First-principles data

compound; method; remark; per-path rate constant for adatom exchange with a surface atom at 25 °C [s⁻¹]; per-path rate constant for adatom exchange with a surface atom at 100 °C [s⁻¹]; per-path rate constant for adatom exchange with a surface atom at 250 °C [s⁻¹]; per-path rate constant for adatom exchange with a surface atom at 400 °C [s⁻¹]
isolated Hf adatom on Mo(100); transition-state theory on PBEsol; "the same calculation in r2SCAN+rVV10 missed its lab check on barriers; probably depends on the cell's size; the prefactor is assumed, and may be tenfold off"; 1.8e-14; 3.1e-09; 0.0030; 6.2
a single Pt adatom on Au(100); transition-state theory on PBEsol with r2SCAN+rVV10's prefactor; "the same calculation in r2SCAN+rVV10 missed its lab check on barriers; the prefactor is assumed, and may be tenfold off"; 1.5e+08; 1e+09; 9.6e+09; 3.3e+10